{"formula": "non-crystalline HfO2 carrying 6.7 OH per nm² of surface", "case": "surface Hf atom (bonded to 6 O, and to O of the adsorbate; 3.0 Å below the adsorbate-free surface's top heavy atom) beside intact adsorbed BuOH, coverage 0.84 per nm²", "xc": "r2SCAN ΔSCF on r2SCAN+rVV10 geometries", "remark": "its lab check passed, but had no case like this; one small patch, and a learned potential made the glass; less sure for a transition metal in a compound", "Hf 4f7/2 core-level shift with respect to the substrate line [eV]": 0.43, "Hf 4f7/2 initial-state shift vs. the substrate line [eV]": 0.29, "Hf 4f7/2 XPS shift due to final-state effects, measured from the substrate's own peak [eV]": 0.14}
{"formula": "methylated amorphous SiO2 (a model of SiOCH), with 2.8 Si-CH3 and 1.4 OH per nm²", "case": "reaction O-H* + Ru(EtCp)2 → O-Ru(EtCp)* + EtCpH (Ru(EtCp)2 = bis(ethylcyclopentadienyl)ruthenium) at a full inhibitor layer of butanoic acid (bound by nPrCOOH + OH* → C4H7O2* + H2O; 0.7 per nm²), 1.45 nm² cell", "xc": "ωB97M-V//r2SCAN+rVV10", "remark": "not checked against measurements; one patch of a glass that a learned potential made; the slab may have a lower form", "transition-state energy referenced to the reactants at infinite separation [eV]": 1.99, "transition-state energy relative to the adsorbed state [eV]": 2.78, "increase in TS energy caused by the inhibitor, relative to the uninhibited surface, each at its best site [eV]": 0.55, "final-state energy with products adsorbed, relative to reactants at infinite separation [eV]": 1.17, "net reaction energy with reactants and products at infinite separation [eV]": 2.54}
{"formula": "diamond cubic elemental silicon", "sg": "Fd-3m", "case": "Se_{Si}-Se_{Si} associate, charge +2, atom: Se with 3 Si at 2.39 to 2.40 Å, part of the defect", "xc": "r2SCAN ΔSCF", "remark": "such values missed their lab check, which had only other elements; one k-point can split like atoms by about 0.3 eV; less sure, as charge may have moved towards the hole", "ΔEB(Se 3d) relative to Se_Si (q = 0) [eV]": 0.46, "Se 3d XPS shift due to final-state effects (referenced to selenium substituting for silicon in the 0 charge state) [eV]": 0.32}
{"formula": "melt-quenched amorphous InGaZnO4 (quench rate 270 K/ps)", "case": "O atom (neighbours Ga at 1.87 Å (which has 4 O), Ga at 2.09 Å (5 O), Zn at 2.15 Å (4 O), Zn at 2.29 Å (5 O), In at 2.32 Å (6 O)), defect-free, quenched sample 4, rearranged to a lower form, 1 eV broadening, energy scale calibrated to ZnO's measured peak", "xc": "LAK with a full core hole on r2SCAN geometries", "remark": "not checked against measurements; a learned potential made the glass", "O K-edge absorption cross section at the 1st of 3 peaks [Mb]": 1.35, "peak absorption cross section at the oxygen K edge (2nd peak out of 3) [Mb]": 0.88, "oxygen K-edge X-ray absorption cross section at peak 3 of 3 [Mb]": 0.65}